compound & case & theory & remark & result \\
\hline
a 3-atom Fe cluster on bare Si(100), with buckled dimers (p(2×2)) & lowest form found, unreacted with the surface & rev-vdW-DF2 & the same calculation in r2SCAN+rVV10 missed its lab check; may include a change of the surface itself; an atom lies within the surface; rests on an intact structure that is metastable against reacting with the surface; the flat form isn't level & energy per atom above the bulk-metal reference 0.84 eV; per-atom atomisation energy of the adsorbed cluster into gas-phase atoms, leaving the clean slab 4.19 eV \\
normal Si-Si bond close to the SiO2/Si0.25Ge0.75(001) interface, with the Si0.25Ge0.75 relaxed & 0.7 Å into the Si0.25Ge0.75 from interface 2, total charge 0, reaction: Si-Si + HF → Si-F + H-Si & RPBE & one path at one site in one model; an end point may not be fully relaxed; not checked against measurements & E_a (forward) 1.62 eV; E_TS − E_FS 1.52 eV; reaction energy, ΔE 0.10 eV \\
tausonite (strontium titanate) & Rh on the Sr site & r2SCAN with HSE06 band edges & - & zero-phonon line (ZPL) for electron capture at q = +2 2.36 eV; reorganization energy for electron capture by the q = +2 defect 0.68 eV; mean phonon energy ħω for electron capture at q = +2 71 meV; HR factor S, lower limit (e⁻ capture, charge state +2) 9.6; classical activation energy for non-radiative electron capture by a centre of charge +2 1.04 eV; free-to-bound emission linewidth at 300 K (electron capture in charge state +2) 0.55 eV \\
hydroxylated m-HfO2(-111) surface (OH coverage: 2.3 nm⁻² terminal, 2.3 nm⁻² bridging) & band of the bend of OH bonded to two Hf (mixed with the antisymmetric Hf-O stretch of O bonded to two Hf; the 4th highest in wavenumber of 4 such; one mode per cell) at the reacting site after the step O-H* + Hf(OMe)4 → O-Hf(OMe)3* + MeOH, 1.3 nm² supercell & rev-vdW-DF2 & not checked against measurements; the product may have lower forms & IR band intensity per simulation cell (electric field along the surface normal) 40 km/mol \\
In-Ga-O in the amorphous phase (In:Ga at. ratio 1:5) & O atom (bonded to 2 In and 1 Ga; 3.76 Å from the defect) at interstitial H (charge +1; as a hydroxyl; nearest metals Ga at 2.4 Å, Ga at 2.5 Å, Ga at 2.6 Å, In at 2.8 Å and Ga at 2.8 Å) & r²SCAN & such values missed their lab check; a learned potential made the glass & C_Q(¹⁷O) 5.67 MHz; quadrupole asymmetry parameter η 0.39 \\
α-gallium oxide & interstitial F atom, in the q = -1 charge state & r²SCAN & - & minimum principal value of the onsite force-constant tensor Φ_ii of the fluorine atom 9.4 eV/Å²; on-site IFC of F (intermediate axis) 9.4 eV/Å²; largest eigenvalue of the on-site force-constant matrix of F 26.1 eV/Å² \\
ferroelectric Pca2_1 Hf0.5Zr0.5O2(001) film sandwiched between O-terminated RuO2(100) electrodes under short-circuit conditions & 8 cation planes thick, ordered alloy, rutile RuO2 strained to fit the film, abrupt single-domain model, polarization counted from cubic fluorite, with 1/2 O removed and 1/2 F added for each outermost cation at its top interface, polarized toward the top interface & r2SCAN+rVV10 & not checked against measurements & mean out-of-plane polar shift between the cation and anion sublattices in the bulk 0.29 angstrom \\
Co at the coincidence interface of Mo(110) with N-terminated TiN(111) & one solute atom per 0.98 nm², matched at 14:13 surface cells, rotated by 0.8°, TiN strained by 0.2% and -2.7% & r²SCAN & this method missed its lab check; an idealized interface, with no sites tried inside the TiN; the fracture surfaces are metastable & Rice-Wang strengthening energy per solute atom (positive = strengthening, negative = embrittling), solute remaining on the Mo surface -0.66 eV; ΔW_sep (solute on the Mo fracture surface) -0.11 J/m2 \\